formula & functional & remark & segregation energy from the same defect in bulk Al3Sc (negative if bound) [eV] \\
\hline
diffusion of the interstitial H along the Σ3 (112)[1-10] symmetric tilt grain boundary in L12 Al3Sc & GGA-PBEsol & not checked against measurements & -0.69 \\